## GaInCu₂Se₄ [I-4], (001)-plane biaxial strain: +3%
PBE results
volume: 24.6 Å³/atom

## Ta2TiSi6 [C222]
PET-OMat-S (machine-learned potential) results
volume: 14.5 Å³/atom

## Al₃As₂Sb [P2/m]
PET-MAD-S 1.6 (machine-learned potential) results
volume: 20.1 Å³/atom

## SnPbO₂ [P4/nmm]
PET-OMAD-S+D3(BJ) (machine-learned potential) results
volume: 17.4 Å³/atom